Computed values

Cs2(N3)I [P4/mbm, tetragonal], (111) surface by r2SCAN+rVV10 → surface energy 0.31 J/m2
Cr3MoO6 [R3, rhombohedral], (01-12) surface by r2SCAN+U → surface energy 1.60 J/m2
Ti2TaMoC4 [P63/mmc, hexagonal], (10-11) surface by DFT (r2SCAN) → surface energy 2.73 J/m2
Ba2RuN4 [Pnma, orthorhombic], (001) surface by r2SCAN+rVV10 → surface energy 0.69 J/m2
ordered In0.5Ga0.5N [R3m, rhombohedral], (11-20) surface by DFT (r2SCAN) → surface energy 1.46 J/m2
LaNi2Ir3 [P6/mmm], (10-12) surface, no spin by DFT-PBEsol → surface energy 2.50 J/m2
NiV11O18 [P1, triclinic], (1-10) surface by DFT (r2SCAN) → surface energy 1.39 J/m2
Zn3WN4 [Pmn21], (110) surface by DFT (r2SCAN) → surface energy 1.03 J/m2
TlInSe2 [P63/mmc, hexagonal], (10-10) surface by r2SCAN+rVV10 → surface energy 0.47 J/m2
CaMgCl4 [I41/a, tetragonal], (112) surface by r2SCAN+rVV10 → surface energy 0.38 J/m2
CuInPb2 [P4/nmm, tetragonal], (102) surface by DFT (r2SCAN) (remark: perhaps lowered by a distortion) → surface energy 0.39 J/m2
Ga3O3N [R-3m, rhombohedral], (01-12) surface by DFT (r2SCAN) → surface energy 1.48 J/m2
CsBiO2 [R-3], (0001) surface by r2SCAN+rVV10 (remark: perhaps lowered by a distortion) → surface energy 0.33 J/m2
NbIn32Sn16Te15 [P-4, tetragonal], (120) surface by r2SCAN+rVV10 → surface energy 0.46 J/m2
CeTh3O8 [Pm-3m, cubic], (221) surface by DFT (r2SCAN) → surface energy 1.14 J/m2
Pb2TiOF6 [C2/m, monoclinic], (310) surface by DFT (r2SCAN) → surface energy 0.58 J/m2
Cu5Sb4Te5 [Imm2, orthorhombic], (501) surface by DFT (r2SCAN) → surface energy 0.37 J/m2
Ni3AuN [Pm-3m], (211) surface by DFT (r2SCAN) → surface energy 1.89 J/m2
Zr30BeIn4Bi18N [P31m], (0001) surface by DFT-PBEsol → surface energy 1.14 J/m2
ArXe35 [P-6m2], (11-22) surface by r2SCAN+rVV10 → surface energy 0.07 J/m2
Mg4W3TeO16 [C2, monoclinic], (110) surface by DFT (r2SCAN) → surface energy 0.48 J/m2
WN2 [P63/mmc], (0001) surface by DFT (r2SCAN) → surface energy 1.66 J/m2
Mg2NiIr5B2 [P4/mbm, tetragonal], (110) surface by DFT (r2SCAN) → surface energy 2.16 J/m2
Ta2NbCo3Si3 [Pnma, orthorhombic], (001) surface, spin-paired calculation by DFT (r2SCAN) → surface energy 3.10 J/m2